Simulation summary

Formula	Symmetry	System	Functional	Remark	Smallest-magnitude principal value of the ¹⁷⁷Hf hyperfine tensor [MHz]	Intermediate-magnitude principal value of the ¹⁷⁷Hf hyperfine tensor [MHz]	¹⁷⁷Hf A-tensor eigenvalue of largest magnitude [MHz]
monoclinic HfO2	P21/c	Si on Hf's site next to Sr on Hf's site, charge -1, spin 1/2, about C1 symmetry, nucleus: Hf with 7 O at 2.05 to 2.23 Å, 2.16 Å from the atom with the most spin	HSE06	this charge is never the stable one; the isotropic part lacks core polarization	-9.11	-9.27	-10.7